Computed values

Langmuir–Hinshelwood step NbBr₅* + Si* → NbBr₄* + SiBr* on Si-precovered (13.7 Si per nm²), Si-terminated NbSi₂(10-12), surface cell area 1.53 nm² by rev-vdW-DF2 (remark: the layer has a lower arrangement that the search missed; the surface itself rearranges) → transition-state Nb–Br bond length for the bond being broken 2.62 Å, length of the forming Br-Si bond in the transition state 2.84 Å, rigid-slab imaginary frequency at the first-order saddle point, given as a positive number 15 1/cm, net Bader charge of the adsorbate at the transition state -0.19 e, ZPVE correction to the forward barrier height -0.01 eV